Calculated properties

| Crystal | Case | Method | O–H distance in the transition state, breaking bond [Å] | Length of the forming O-H bond in the transition state [Å] | Magnitude of the imaginary frequency at the transition state in the rigid-slab approximation [cm^-1] | Bader charge on the adsorbate in the transition state (net) [e] | ZPE correction to the forward barrier [eV] |
|---|---|---|---|---|---|---|---|
| formation of Hhfac* and HCOO* from hfac* and HCOOH* on Rh(111) | Hhfac: hexafluoroacetylacetone (enol), hfac: hexafluoroacetylacetonate | rev-vdW-DF2 | 1.27 | 1.16 | 464 | -1.23 | -0.08 |